Compound & Symmetry & Method & Result \\
\hline
C14H20O3 & P-1 & r2SCAN+rVV10 & hole effective mass m$_{h}$* at 14° from [010] 9.2 m_0; valence-band hole effective mass at an angle of 20° to the reciprocal axis c* 14 m_0; hole effective mass m$_{h}$* at 15° from [100] 35 m_0 \\
TiIn & #51 & r2SCAN & EFG V$_{zz}$ (Ti) -2.11 ×10²¹ V/m²; η of the EFG at Ti 0.23; magnitude of C$_{Q}$(Ti) 12.6 MHz; maximum titanium nuclear quadrupole resonance (NQR) frequency 2.69 MHz; EFG V$_{zz}$ (In) -5.08 ×10²¹ V/m²; η of the EFG at In 0.60 \\
Li$_{2}$BaGeTeSe$_{3}$ & #8 & r2SCAN+rVV10 & minimum germanium–selenium bond distance d$_{min}$ 2.36 Å; minimum germanium–tellurium bond distance d$_{min}$ 2.57 Å; minimum lithium–selenium bond distance d$_{min}$ 2.57 Å; minimum barium–selenium bond distance d$_{min}$ 3.34 Å \\
TiGa$_{3}$ & #139 & r2SCAN & DOS at the Fermi level 0.27 per eV per atom \\
V2FeCoP2 & Pmc21 & r2SCAN & largest sphere-integrated spin magnetic moment 1.02 μ_B; energy difference E$_{non}$-AM − E$_{AM}$ between the most stable non-altermagnetic and altermagnetic orders -3.6 meV per magnetic atom \\
Sc$_{2}$Rh$_{5}$Sb & #55 & r2SCAN & volume 16 Å3/atom \\
AcBaO2Br & I4mm & r2SCAN+rVV10 & magnitude of C$_{Q}$(Br) 31.2 MHz; maximum bromine nuclear quadrupole resonance (NQR) frequency 15.6 MHz \\
KNaFe$_{2}$Cl$_{8}$ & #12 & r2SCAN+U+rVV10 & total magnetic moment per atom 0.0 Bohr magnetons per atom \\
FeRh14Zn & Amm2 & r2SCAN & DOS at the Fermi level 1.18 per eV per atom \\
Ga$_{3}$Al$_{5}$ & #65 & r2SCAN & real relative permittivity (n² − k²) at 633 nm -64; ε$_{2}$ at 633 nm 24 \\
Ti$_{5}$TaRu$_{4}$ & #123 & r2SCAN & minimum titanium–ruthenium bond distance d$_{min}$ 2.65 Å; minimum titanium–tantalum bond distance d$_{min}$ 2.85 Å \\
Y3Ru2Ge4 & C2/m & r2SCAN & single-crystal elastic constant C44 41.3 GPa; single-crystal elastic constant C55 63.7 GPa; single-crystal elastic constant C66 74.7 GPa; single-crystal elastic constant C15 10.6 GPa; single-crystal elastic constant C25 -6.9 GPa; single-crystal elastic constant C35 -25.7 GPa \\